Calculated properties

r2SCAN+rVV10 run on amorphous GeSe2, one N2 molecule, at one cell's bottleneck, centred 2.02 Å from the nearest atom of the undisturbed glass, closest contact N to Se 3.01 Å (remark: not checked against measurements; a learned potential made the glass) finished: barrier to permeation (highest point of the easiest path through the glass, relative to the free gas) = 0.67 eV, barrier to diffusion (highest point of the easiest path through the glass, relative to the lowest site) = 0.82 eV, zero-point correction to the barrier to permeation = 0.03 eV